Simulation summary

a-HfO₂ slab with 6.7 surface OH per nm², tetrakis(dimethylamido)hafnium adsorbed on a full inhibitor layer of p-toluidine (bound by toluidine + OH* → C7H8N* + H2O; 4.2 per nm²), simulation cell cross-section 1.19 nm² by ωB97M-V//r²SCAN+rVV10 (remark: not checked against measurements; one patch of a glass that a learned potential made) => adsorption energy of the intact molecule, negative when bound -0.77 eV
a-SiO₂ slab with 4.1 surface OH per nm², reaction C2F3O2* + H2 → CF3COOH + H* at a full inhibitor layer of CF3COOH (bound by CF3COOH + OH* → C2O2F3* + H2O; 3.4 per nm²), 1.45 nm² supercell, gas pressure 10 Pa by transition-state theory on HSE06-D3(BJ)//r²SCAN+rVV10 (remark: r2SCAN+rVV10 missed its lab check on layers' densities and losses; one patch of a glass that a learned potential made; the slab has a lower form) => Arrhenius parameter E_a for the rate constant from the adsorbed state at 250 °C 1.86 eV, common logarithm of the forward reaction rate coefficient (per second, from the adsorbed state) at 250 °C -8.4, log10 of the reverse rate constant in s⁻¹ at 250 °C 0.7, log10 of the reactive sticking probability at 250 °C -20.9
bare TiN(100), reaction MoCl5 → MoCl4* + Cl* at a full inhibitor layer of octylphosphonic acid (bound by OctPO3H2 → PC8H18O3* + ½ H2; 5.0 per nm²), 1.78 nm² cell, gas at 10 Pa by transition-state theory on rev-vdW-DF2//r²SCAN+rVV10 (remark: not checked against measurements; an unconfirmed saddle; the adsorbed precursor is ionized, so this holds only at about one per cell; with estimated vibrations) => Arrhenius parameter E_a for the rate constant from the adsorbed state at 400 °C 1.31 eV, common logarithm of the forward reaction rate coefficient (per second, from the adsorbed state) at 400 °C 1.0, lg(r_f / s⁻¹) per site, reverse reaction excluded, T = 400 °C -6.3
clean Ru(0001) surface, reaction Cu(hfac)2 → C10HCuF12O4* + H* (by C-H scission; Cu(hfac)2 = bis(hexafluoroacetylacetonato)copper) at a full inhibitor layer of (dimethylamino)trimethylsilane (bound by SiMe3(NMe2) → SiC5H14N* + ½ H2; 1.9 per nm²), simulation cell cross-section 1.57 nm² by r²SCAN+rVV10 (remark: not checked against measurements; an unconfirmed saddle; the inhibitors move aside, over an unknown barrier) => energy of the transition state with respect to the separated reactants -0.40 eV, inhibitor-induced shift in transition-state energy (inhibited minus uninhibited surface, each at its best site) 3.57 eV
clean W(110) surface, (cyclopentadienyl)tris(dimethylamido)hafnium adsorbed on a full inhibitor layer of butyltrihydroxysilane (bound by Si(nBu)(OH)3 → SiC4H11O3* + ½ H2; 5.4 per nm²), simulation cell cross-section 1.48 nm² by rev-vdW-DF2//r²SCAN+rVV10 (remark: not checked against measurements) => adsorption energy of the intact molecule, negative when bound -0.47 eV
bare Cu(100), reaction Ru(tmm)(CO)3 → Ru(tmm)(CO)2* + CO* (Ru(tmm)(CO)3 = tricarbonyl(trimethylenemethane)ruthenium) at a full inhibitor layer of aniline (bound by aniline → C6H6N* + ½ H2; 3.9 per nm²), 1.01 nm² cell by optB88-vdW//r²SCAN+rVV10 (remark: not checked against measurements; a surface atom is drawn up, over an unknown barrier; from a constrained structure, not a true saddle) => energy of the transition state with respect to the separated reactants 1.61 eV, surface reaction barrier starting from the adsorbed state 2.39 eV, inhibitor-induced shift in transition-state energy (inhibited minus uninhibited surface, each at its best site) 2.08 eV